monoclinic Tl₂AgF₈ [C2/m, No. 12] / r²SCAN shifted to the HSE06 gap / refractive index at long wavelengths: 1.75 / electronic permittivity: 3.05 / refractive index at 589 nm: 1.83 / birefringence at long wavelengths: 0.133 / birefringence at 589 nm: 0.164 / Abbe number: 8.1
monoclinic Na₃PuV₂S₆ [C2/m, No. 12] / r²SCAN shifted to the HSE06 gap / refractive index at long wavelengths: 3.43 / electronic permittivity: 11.8 / birefringence at long wavelengths: 1.457 / birefringence at 589 nm: 1.627 / onset of direct absorption at 1 per μm: 1.05 eV / calculated onset above band gap: 0.17 eV